DFT results

When the delta-Al₃Pd₂ (0001) surface (20.9 Å film) is calculated with DFT (r2SCAN), the electronic density of states near the Fermi level (within about 0.2 eV) is 0.214 states/eV per atom.
When the L10 PtPd (110) surface (9.7 Å film) is calculated with DFT (PBEsol), the electronic density of states near the Fermi level (within about 0.2 eV) is 1.769 states/eV per atom.